When a WSSe/WSSe bilayer whose lower layer has its S side up and upper layer its S side down (Se-W-S then S-W-Se from the bottom), sliding from AbA BcB to AbA CaC (out-of-plane pressure of 2 GPa, stacking labeled bottom to top, anions in uppercase) is calculated with optB86b-vdW (remark: not checked against measurements; sensitive to the choice of valence shells), the γDW (shear, Frenkel-Kontorova) is 1.293 eV/nm, the line energy of a tensile domain wall in the Frenkel-Kontorova model is 2.035 eV/nm and the tensile soliton width (Frenkel-Kontorova model) is 4.92 nm.
We ran LDA on a bilayer of GaSe-type GaInTe2 (Te-In-Ga-Te from the bottom) on GaSe-type GaInTe2 (Te-Ga-In-Te from the bottom) sliding from AbbA BccB to AbbA CaaC stacking (sites lettered from the bottom, anions in capitals) (remark: not checked against measurements) and found that its γDW (shear, Frenkel-Kontorova) is 0.739 eV/nm, its line energy of a tensile domain wall in the Frenkel-Kontorova model is 1.205 eV/nm and its tensile soliton width (Frenkel-Kontorova model) is 5.51 nm.
We ran optB86b-vdW on a bilayer of α-In2Se3-type In2S3, top layer fourfold side down and bottom layer fourfold side up, sliding from AcBbA BcCaB to AcBbA CaAbC stacking (out-of-plane pressure of 1 GPa, stacking labeled bottom to top, anions in uppercase) (remark: not checked against measurements; a layer's own planes slip at some shifts, so it may keep its form only by symmetry) and found that its γDW (shear, Frenkel-Kontorova) is 0.834 eV/nm, its line energy of a tensile domain wall in the Frenkel-Kontorova model is 1.477 eV/nm and its tensile soliton width (Frenkel-Kontorova model) is 5.08 nm.